At the HSE06 hybrid DFT level, Ba2O9V3 (space group #4) shows a calculated bandgap of 3.26 eV.